* MgGa2TeSe3 (space group P1), start: r²SCAN: G0W0@r2SCAN lowest direct r2SCAN+G0W0 bandgap 3.08 eV, difference between the direct and fundamental band gaps (G0W0 from r2SCAN) 0.00 eV
* Pd6Ge2Te (space group P-62m): r2SCAN+rVV10 calculated bandgap energy 0.0 eV
* TbLu3Fe4Si8 (space group Pmm2): DFT (r2SCAN) modulus of rigidity (G) 65 GPa, modulus of elasticity 166 GPa
* Ca2Ge7O16 (space group P-4b2), neutral Ge vacancy: DFT (r2SCAN) change in net spin moment caused by a single vacancy 0.00 μB
* La2SiO4Te (space group Pbcm): hybrid DFT (HSE06) calculated bandgap energy 3.1 eV
* kappa-aluminum(III) oxide: hybrid DFT (HSE06) magnetic moment per atom 0.0 μB per atom
* Ti7WN8 (space group P-43m): DFT (r2SCAN) modulus of rigidity (G) 184 GPa, modulus of elasticity 460 GPa
* NaBaBe3As3 (space group P4/nmm): hybrid DFT (HSE06) calculated smallest valence-to-conduction band separation at the same k-point 0.68 eV
* Be3GaAlSi6O18 (space group P-31c): DFT (r2SCAN) ρ_calc 2.81 g/cm³, energy relative to competing phases 2 meV per atom, E_coh 6.31 eV/atom
* Nd3Cu2GeTaTe4S3O28 (space group P1): r2SCAN+U (remark: 4f levels left out) calculated bandgap energy 2.4 eV
* Bi2IrO6 (space group P42/mnm): DFT (r2SCAN) ρ_calc 9.25 g/cm³, energy relative to competing phases 57 meV per atom, E_coh 4.20 eV/atom, density of states at the Fermi level 0.17 per eV per atom
* LiLa3Ta2O8F4 (space group C2/c): DFT (r2SCAN) ρ_calc 6.61 g/cm³, energy relative to competing phases 17 meV per atom, E_coh 6.77 eV/atom
* Na3AlTe3 (space group Cmce): r2SCAN+rVV10 magnetic moment per atom 0.0 μB per atom
* LiZnBeAlSe4 (space group Pc): r2SCAN+rVV10 magnetic moment per atom 0.0 μB per atom
* W2O4(P2O7) (space group Pnma): r2SCAN+rVV10 magnetic moment per atom 0.0 μB per atom
* ScZr2Pd2 (space group I4/mmm): r2SCAN, for its lowest face surface energy 1.47 J m⁻², workfunction ϕ 3.78 eV